Simulation summary

Ti2SiO6 in Cc
functional: optB88-vdW
remark: doubtful: it includes the strain energy of another functional's geometry
energy of mixing from SiO2 and TiO2 in the C2/c structure: 13.54 meV/atom